Simulation summary

Compound & Space group & System & Functional & Remark & Result \\
\hline
LaNiAgSi$_2$ & P4/nmm & neutral $\mathrm{v_{Ag}}$ defect, 30-atom host supercell, chemical potentials taken from the elemental phases & PET-OMat-S (machine-learned potential) & - & formation energy 1.35 eV \\
Ti3Ga2N & P4132 & neutral Ga vacancy, 24-atom cell, from the pure elements & PET-OMat-S (machine-learned potential) & - & formation energy 1.96 eV \\
RhNi$_3$(111) surface & Pm$\bar{3}$m & 8.2 Å slab & rVV10 & - & net magnetic moment 0.79 μB/atom \\
FePt$_3$(100) surface & I4/mmm & 3.9 Å slab & N12 & doubtful: it includes the strain energy of another functional's geometry & surface energy 2.16 J/m2 \\
CuNiV$_2$O$_7$ & Cc & - & AM05 & doubtful: it includes the strain energy of another functional's geometry & formation energy -1.74 eV/atom \\
MgAu$_2$F$_8$ & C2/m & - & r2SCAN+D3(BJ) & doubtful & mean electron effective mass 1.22 m_e \\
Ga$_2$Al$_3$As$_3$Sb$_2$ & I$\bar{4}$m2 & - & GAM & - & mean electron effective mass 0.07 m_e \\
Cu$_8$Si(100) surface & I4/mmm & 15.0 Å slab & HSE06 & - & work function 4.16 eV \\
Cs$_2$PtHgBr$_6$(100) surface & I4/mmm & 7.8 Å slab & r2SCAN & - & surface energy 0.15 J/m2 \\
Mg$_2$Zn$_5$Te$_7$ & Imm2 & neutral $\mathrm{v_{Zn}}$ defect (site 2 of 3), 28-atom simulation cell & r2SCAN+rVV10 & doubtful: the moment doesn't fit the electron count, so bands are partly filled on this k-mesh & net spin moment of the cell 1.631 μB; largest spin moment on one atom 0.264 μB \\
Ga$_3$BNP$_3$ & Amm2 & neutral $\mathrm{v_{N}}$ defect, 48-atom host supercell, chemical potentials taken from the elemental phases & PET-MAD-S 1.6 (machine-learned potential) & - & formation energy 2.38 eV \\
Ag$_2$GaAl$_6$ & C2/m & neutral $\mathrm{Ga_{Al}}$ defect (next to 4 Ag, 7 Al and 1 Ga), 27-atom simulation cell & HSE06 & - & density of states within about 0.4 eV of the Fermi level 0.351 states/eV per atom \\
Ga$_2$Al$_5$P$_4$As$_3$ & R3m & $\mathrm{N_{P}}$ defect (site 3 of 4), 1 out of 16 & HSE06 & - & substitution energy 0.67 eV \\
Cs₂AgInCl₆ & I4/mmm & - & HSE06 & - & computed widest gap near the Fermi level 2.575 eV; computed gap between filled and empty levels 2.575 eV \\
NiPtBi$_2$(11$\bar{2}$0) surface & P$\bar{3}$m1 & 8.5 Å slab & PBEsol & - & work function 4.38 eV \\
V$_3$Mo$_2$Pd & P4/mmm & - & SOGGA & doubtful: it includes the strain energy of another functional's geometry & formation energy -0.10 eV/atom \\
BiTeS$_2$O & P4/nmm & - & PBEsol & - & bulk modulus 78 GPa \\
YPt$_2$Ge$_2$ & Cmme & $\mathrm{Pb_{Ge}}$ defect (4-fold site), 1 out of 12 & optB88-vdW & - & density of states within about 0.4 eV of the Fermi level 0.497 states/eV per atom \\
ScTeI & Pmmn & sheet, 2 ML & rVV10 & - & electron affinity 4.62 eV \\
PdCoO$_2$ delafossite & - & $\mathrm{Pt_{Pd}}$ defect, with 25% platinum & HSE06 & - & density of states within about 0.4 eV of the Fermi level 0.077 states/eV per atom \\
Pb$_3$Cd$_3$S$_4$Se$_2$ & Cm & neutral $\mathrm{v_{Pb}}$ defect (site 1 of 3), 36-atom host supercell, chemical potentials taken from the elemental phases & HSE06 & doubtful: it includes the strain energy of another functional's geometry & formation energy 2.67 eV \\
BiSbSe$_3$ & Pmn2$_1$ & sheet, 2 ML & HSEsol & - & electron affinity 4.40 eV \\
Ra$_2$LuMoO$_6$ & I4/mmm & - & r2SCAN-L & - & density of states within about 0.4 eV of the Fermi level 0.438 states/eV per atom \\
Mg3Cd2ZnSe6 & P3m1 & neutral Cd vacancy (site 2 of 2), 48-atom cell, from the pure elements & r2SCAN & - & formation energy 3.82 eV \\
Sc$_3$NiAl$_3$Si$_2$ & P$\bar{6}$2m & - & r2SCAN & - & lattice constant a 6.565 Å; lattice constant c 3.960 Å; density 3.715 g/cm³; mean distance to the nearest neighbour 2.585 Å; shortest distance between two atoms 2.518 Å \\
Nb$_5$Pd$_4$As$_4$(110) surface & I4/m & 14.8 Å slab & r2SCAN & - & work function 4.13 eV \\
NiPtO$_3$(11$\bar{2}$0) surface & R$\bar{3}$ & 10.3 Å slab & SevenNet-l3i5 (machine-learned potential) & not the ground state & surface energy 1.39 J/m2 \\
ScTaO4 & P2/m & - & rVV10 & doubtful & hole mass (harmonic mean over directions) 2.345 m_e \\
Sc$_3$Pt$_2$ & P$\bar{3}$m1 & - & r2SCAN+rVV10 & - & density of states within about 0.2 eV of the Fermi level 0.494 states/eV per atom \\
Cu$_5$Al$_4$ & I4/mmm & $\mathrm{Pd_{Cu}}$ defect (next to 4 Al and 8 Cu), 1 out of 15 & PBEsol & - & substitution energy -1.27 eV \\
In$_5$Sn$_2$ & C2/m & - & PET-OMAD-S (machine-learned potential) & - & volume 25.9 Å³/atom \\
SrAlSiN$_3$ & P2$_1$ & neutral $\mathrm{Si_{Al}}$ defect, 48-atom simulation cell & DD-r2SCANH & - & computed gap between filled and empty levels 0.000 eV \\